First-principles data

formula & system & functional & remark & adsorption energy of the intact molecule, negative when bound [eV] \\
\hline
a-SiO2 with an OH site density of 4.1 sites/nm² & H2 adsorbed on a full inhibitor layer of benzotriazole (bound by benzotriazole + OH* → C6H4N3* + H2O; 2.1 per nm²), 1.45 nm² cell & optB88-vdW//r2SCAN+rVV10 & r2SCAN+rVV10 missed its lab check on layers' densities and losses; one patch of a glass that a learned potential made; the slab has a lower form & -0.13 \\
W (110), bare & MoOCl4 adsorbed on a full inhibitor layer of butylphosphonic acid (bound by BuPO3H2 → PC4H10O3* + ½ H2; 5.4 per nm²), less one molecule per cell,, 1.48 nm² cell & rev-vdW-DF2//r2SCAN+rVV10 & not checked against measurements; the adsorbed precursor is ionized, so this holds only at about one per cell; the reference layer relaxed to a lower form & -2.38 \\
amorphous Si3N4 with 4.3 NH2 and 4.3 NH per 100 Å² of surface & WCl5 adsorbed on a full inhibitor layer of acetylacetone (enol) (bound by Hacac + NH2* → C5H7O2* + NH3; 3.4 per nm²), 1.16 nm² cell & rev-vdW-DF2//r2SCAN+rVV10 & not checked against measurements; one patch of a glass that a learned potential made; the slab has a lower form & -1.56 \\
Ru (0001), bare & trichloro(cyclopentadienyl)hafnium adsorbed on a full inhibitor layer of bis(dimethylamino)dimethylsilane (bound by SiMe2(NMe2)2 → SiC6H17N2* + ½ H2; 1.9 per nm²), 1.57 nm² cell & rev-vdW-DF2//r2SCAN+rVV10 & not checked against measurements & -0.52 \\